Simulation summary

formula  symmetry  case  functional  remark  net Bader charge on Al in the ground state [e]  Δq<sub>Bader</sub>(Al) relative to the pristine bulk [e]
wurtzite AlN  P63mc  Al on N's site, charge +4, atom: Al with 4 N at 2.05 to 2.14 Å and 5 Al at 2.45 to 2.49 Å, part of the defect  DFT-r2SCAN  metastable, as the same atoms form a lower defect  1.23  -1.17